First-principles data

r2SCAN+rVV10 gives the etch step (*Ge)GeBr3 + HF(g) + H2O(g) → *GeH + GeBr3F(g) + H2O(g) (HF breaking the last Ge-Ge back bond, with H2O as the proton's relay) on H-terminated Ge(111) (one H per surface Ge atom) (1.25 nm² cell) (remark: this method missed its lab check on barriers; a lower path may exist) a ΔE‡ relative to the adsorbed reactants of 2.51 eV, a transition-state energy relative to the separated reactants of 1.62 eV and an activation energy of the reverse reaction starting from the adsorbed products of 1.65 eV.
HSE06-D3(BJ)//r2SCAN+rVV10 predicts that the reaction O-Sn(iPr)(NMe2)2* + NH3 → O-Sn(iPr)(NH2)(NMe2)* + HNMe2 (co-reactant's ligand exchange; following O-H* + Sn(iPr)(NMe2)3 → O-Sn(iPr)(NMe2)2* + HNMe2; the grafted Sn is bonded to one O of the surface) on hydroxylated α-cristobalite SiO2(101) (single silanols, 4.9 OH/nm²) (1.63 nm² cell) (remark: r2SCAN+rVV10 missed its lab check on barriers; a higher saddle may lie on the way; a lower path may exist; the saddle covers only part of the step) has a barrier height ΔE‡ referenced to the adsorbed reactant state of 0.61 eV, a transition-state energy relative to the separated reactants of -0.06 eV, a reverse barrier height measured from the adsorbed product state of 0.27 eV and an overall Ea (max. rise from any state to a later state, incl. desorption) of 0.83 eV.
PBE0-D3(BJ) on r2SCAN+rVV10 geometries gives the reaction Ti-O + CH3OH → Ti-OCH3 + H-O of one molecule with one Ti-O bond in a-TiO2 (at one 1.95 Å bond picked as typical, with the attacked Ti bonded to 6 O, and the leaving O to 3 Ti at angles of 107° and 135° to the bond) (remark: barely checked against measurements; a learned potential made the glass; other bonds change too; probably about 0.2 eV too low, to judge by coupled cluster on molecules; the search is unsure in glasses with a metal; includes the molecule's move from another atom, where it may react more easily; the attacked bond doesn't fully break; a higher saddle may lie on the way) a reaction barrier measured from the molecule's most stable state beside the bond of 1.09 eV.
HSE06-D3(BJ)//r2SCAN+rVV10 with a CCSD(T) cluster correction gives the reaction SiH3CH3(g) → SiH3* + CH3* (dissociative adsorption) at the two atoms of the upper terrace's last dimer (bare Si and bare Si) on otherwise H-passivated Si(001)-2×1 surface with rebonded SB steps (4.73 nm² cell) (remark: r2SCAN+rVV10 missed its lab check on barriers; a bare dimer is flat rather than buckled in some state) a forward reaction barrier from the adsorbed state of 1.43 eV, a transition-state energy relative to the separated reactants of 1.20 eV, an activation energy for the back reaction of 3.43 eV and an overall reaction barrier, maximum energy rise from any state to a subsequent state of 1.43 eV.
RPBE//r2SCAN+rVV10 gives the etch step (*N)SiF3 + HF(g) + H2O(g) → *NH + H2O(g) + SiF4(g) (HF breaking the last Si-N back bond, with H2O as the proton's relay; once the site has reacted with 2 HF; the site also has a dative bond to *NH2) on NH2/NH-terminated a-Si3N4 (4.3 NH2 nm⁻², 4.3 NH nm⁻²) (at the Si that starts bonded to F at 1.61, F at 1.61, F at 1.63, N at 1.72 and N at 2.15 Å, whose 1.72 Å bond breaks, 1.16 nm² cell) (remark: r2SCAN+rVV10 missed its lab check on barriers; a higher saddle may lie on the way; its edge-sharing tetrahedra may be unusually reactive; one patch of a glass that a learned potential made; one site of one small amorphous model; the surface is metastable, as it has a lower form) a ΔE‡ relative to the adsorbed reactants of 1.83 eV.
RPBE//r2SCAN+rVV10 predicts that the etch step HF(g) → F (on 1 Ga) + H (on 1 P) (HF splitting its H-F bond, starting over Ga and P) on bare GaP(110) (1.25 nm² cell) (remark: not checked against measurements) has an intrinsic barrier from the adsorbed state of 0.18 eV, a transition-state energy relative to the separated reactants of -0.09 eV and an energy barrier for the back reaction of 0.50 eV.
r2SCAN+rVV10 predicts that the etch step (*GeF)(*Si)2SiF + HF(g) → (*Si)2SiF2 + *GeHF (HF breaking the Si-Ge dimer bond) on F-covered Si0.5Ge0.5(100) surface (2×1, 1 F on each dimer atom) (at the Si that starts bonded to F at 1.60, Si at 2.35, Si at 2.36 and Ge at 2.47 Å, whose 2.47 Å bond breaks, 1.22 nm² cell) (remark: this method missed its lab check on barriers; one random arrangement of the alloy) has a ΔE‡ relative to the adsorbed reactants of 1.40 eV.
HSE06-D3(BJ)//r2SCAN+rVV10 gives the reaction Ga(C2H5)3(g) → Ga(C2H5)2* + C2H5* (dissociative adsorption) at the two atoms of one dimer (bare As and bare As) on clean (001) surface of AlAs in the c(4×4)β structure (the dimer is the middle one of its block, 1.28 nm² cell) (remark: r2SCAN+rVV10 missed its lab check on barriers) a forward reaction barrier from the adsorbed state of 1.29 eV, a transition-state energy relative to the separated reactants of 0.27 eV and an overall reaction barrier, maximum energy rise from any state to a subsequent state of 1.29 eV.
HSE06-D3(BJ)//r2SCAN+rVV10 gives the reaction O-H* + InMe3 → O-InMe2* + CH4 (first ligand exchange) on GaN(0001), with OH on three in four of the top Ga atoms and H2O on the rest (1.05 nm² cell) (remark: r2SCAN+rVV10 missed its lab check on barriers; other bonds change too; the polar slab has an unscreened field) a forward reaction barrier from the adsorbed state of 0.33 eV, a transition-state energy relative to the separated reactants of -0.65 eV, a reverse reaction barrier relative to the adsorbed product state of 1.67 eV and an effective energy barrier including the desorption step (largest climb from any state to any later state) of 0.33 eV.
RPBE//r2SCAN+rVV10 gives the reaction Cl* + H* → HCl(g) (recombinative desorption) at two bonded surface atoms (Al-Cl and Sb-H) on otherwise clean (110)-oriented AlSb surface (1.61 nm² cell) (remark: r2SCAN+rVV10 missed its lab check on barriers) an activation energy barrier (Ea) of 1.33 eV, a reverse reaction barrier relative to the adsorbed product state of 0.15 eV and an effective energy barrier including the desorption step (largest climb from any state to any later state) of 1.33 eV.